Simulation summary

1. low-density a-InGaZnO₄ model with ρ = 5.24 g·cm⁻³, Ga atom (neighbours O at 1.83, 1.84, 1.92 and 1.96 Å; nearest metal Zn at 3.12 Å; 1.78 Å from the defect) at an O vacancy (charge +2; the missing O was bonded to 2 Ga and 1 Zn; nearest metals Ga at 1.8 Å, Ga at 2.0 Å, Zn at 2.3 Å, Zn at 3.0 Å and Zn at 3.7 Å): r²SCAN ΔSCF (remark: not checked against measurements; a learned potential made the glass; includes a lasting rearrangement of the glass; without the cell's charged background, about 0.2 eV higher per unit of positive charge) Ga 2p BE shift vs. mean Ga BE of the defect-free film 0.36 eV
2. amorphous Ga₂O₃ (a-Ga₂O₃), Ga atom (neighbours O at 1.88, 1.91, 1.94, 1.95 and 2.06 Å; nearest metal Ga at 2.71 Å), defect-free, quenched sample 4: HSE06 ΔSCF on r²SCAN geometries (remark: not checked against measurements; a learned potential made the glass) Ga 2p BE shift vs. mean Ga BE of the defect-free film 0.12 eV